r2SCAN predicts that substitutional Mo on the Al sublattice at the L12 Al₃Sc Σ11[11̄0](113) STGB (on the most open Al site of the GB, 1 solute/1.11 nm²) (remark: not checked against measurements) has a solute segregation energy, referenced to a substitutional site in bulk Al₃Sc (negative values favour segregation) of -0.15 eV. RPBE gives W substitution for Al at the coincidence-lattice interface between Al₃Sc(111) and O-terminated α-quartz SiO₂(0001) (solute coverage 1 atom per 0.87 nm², 3:4 coincidence cell, 30° rotation, SiO₂ strained 1.7% and 1.7%) (remark: not checked against measurements; an idealized interface, with no sites tried inside the SiO2; the partner has distorted; a lower structure may exist) a ΔE_seg for the lowest-energy segregation site, bulk Al₃Sc substitutional reference (negative = attractive) of -0.35 eV. r2SCAN predicts that Ru substituting for Sc at the coincidence interface of Al3Sc(111) with Ru(0001) (substituting on the most compressed Sc site, one solute atom per 0.87 nm², matched at 3:13 surface cells, rotated by 16.1°, Ru strained by 2.7% and 2.7%) (remark: not checked against measurements; an idealized interface, with no sites tried inside the Ru) has a solute segregation energy, referenced to a substitutional site in bulk Al₃Sc (negative values favour segregation) of -1.16 eV. RPBE gives Mo_Al substitutional defect at the coincidence-site interface of Al₃Sc(111) and N-terminated WC-structured TaN(0001) (solute coverage 1 atom per 0.87 nm², 1:4 coincidence cell, 0° rotation, TaN strained -1.6% and -1.6%) (remark: not checked against measurements; an idealized interface, with no sites tried inside the TaN; a lower, rearranged form isn't counted) a ΔE_seg for the lowest-energy segregation site, bulk Al₃Sc substitutional reference (negative = attractive) of -0.20 eV.